Task: estimate the MACE-MPA-0 (machine-learned potential) result for hexagonal zirconium monoxide.
Answer: enthalpy of formation -2.46 eV per atom

Task: estimate the LAK result for GeSi₁₀C₅ (P3m1).
Answer: density of electronic states g(E) within roughly 0.4 eV on either side of the Fermi level 0.133 states/eV per atom

Task: estimate the r²SCAN+D3(BJ) result for CaHgGe (P63/mmc).
Answer: density of electronic states g(E) within roughly 0.2 eV on either side of the Fermi level 0.138 states/eV per atom

Q: What does PET-MAD-S 1.6+D3(BJ) (machine-learned potential) give for CsKTl₂Se₄ (I4)?
A: The isotropic aggregate V_S is 1.424 km/s and the Debye temperature (elastic) is 149.5 K.

Task: estimate the DFT (LDA) result for KHgTe (C2/m).
Answer: hole eff. mass (directional harmonic avg.) 0.690 m_0

Q: What does DFT-r2SCAN give for Ti₂Zr₂O (P4/mmm) ((110) in-plane biaxial strain of +1.6%, no out-of-plane cell relaxation)?
A: The mean nearest-neighbour distance is 2.357 Å, the shortest Zr–neighbor distance in the first coordination shell is 2.279 Å and the maximum first-shell bond length around zirconium is 2.279 Å.

Task: estimate the PET-OMAD-S (machine-learned potential) result for AuNaS (Cmcm).
Answer: lowest zone-centre optic mode frequency (negative when imaginary) 31.64 cm⁻¹

Q: What does MACE-MPA-0 (machine-learned potential) give for ordered AlTe₀.₅S₀.₅ (P4/mmm)?
A: The C44 is 15.69 GPa, the Poisson's ratio ν_H in the Hill approximation is 0.271, the speed of sound (longitudinal, polycrystalline) is 4.546 km/s, the isotropic aggregate V_S is 2.546 km/s and the Debye temperature (elastic) is 302.0 K.